First-principles data

[WC] CoFe6Ge (space group R-3m), Al_Fe (next to 3 Co, 10 Fe and 1 Ge), sublattice concentration 1/24: density of states within about 0.4 eV of the Fermi level = 0.791 states/eV per atom, spin polarisation near the Fermi level = -23.61 %, net spin moment of the cell = 58.17 μB, largest spin moment on one atom = 2.434 μB
[MN15-L] GaCoZr (space group P-62m): density of states within about 0.4 eV of the Fermi level = 0.672 states/eV per atom
[HSE06] PdIrCa6Sr2 (space group Fm-3m), neutral Sr_Ca, simulation box of 40 atoms: density of states within about 0.4 eV of the Fermi level = 0.602 states/eV per atom
[HSE06] PtCuSrGe2 (space group I-4m2), Bi_Ge, sublattice concentration 1/10: density of states within about 0.4 eV of the Fermi level = 0.326 states/eV per atom
[HSE12s] HfNi2Ge2 (space group I4/mmm), neutral Vac_Ni, simulation box of 25 atoms: density of states within about 0.4 eV of the Fermi level = 0.369 states/eV per atom
[r²SCAN] MoNb3N4 (space group P-6m2), neutral Vac_Mo, simulation box of 32 atoms: density of states within about 0.4 eV of the Fermi level = 0.288 states/eV per atom
[PBEsol] MnBa3Sb2O9 (space group P-3m1), Mo_Sb, sublattice concentration 1/4: density of states within about 0.4 eV of the Fermi level = 0.207 states/eV per atom, spin polarisation near the Fermi level = -4.96 %, net spin moment of the cell = 8.881 μB, largest spin moment on one atom = 4.150 μB
[optB88-vdW] AlCo2Ta (space group Fm-3m), As_Al, sublattice concentration 1/8: density of states within about 0.4 eV of the Fermi level = 0.645 states/eV per atom, spin polarisation near the Fermi level = -27.72 %, net spin moment of the cell = 16.17 μB, largest spin moment on one atom = 0.987 μB
[PBEsol] Pd5ZrAs (space group P4/mmm), neutral As_Pd (11-fold site), simulation box of 28 atoms: density of states within about 0.4 eV of the Fermi level = 0.451 states/eV per atom
[LDA] MgTiGa2 (space group P4/mmm), Sn substituting for Mg, 1 in 8: density of states within about 0.4 eV of the Fermi level = 0.480 states/eV per atom
[PBEsol] Ni2RhIr (space group I-4m2), Au_Ir, sublattice concentration 1/9: density of states within about 0.4 eV of the Fermi level = 1.391 states/eV per atom
[r²SCAN] Ti5C4O (space group R-3m), P substituting for C (site 1 of 2), 1 in 16: density of states within about 0.4 eV of the Fermi level = 0.344 states/eV per atom